With r²SCAN, we obtain for NaLi4Ag3F12 [Im-3] a magnetic moment on the silver atom of 0.37 μB and a magnetic moment on the fluorine atom of 0.07 μB.

Calculations on antifluorite Na2Te with r2SCAN+rVV10 yield a splitting of the top two valence bands of 0.00 eV.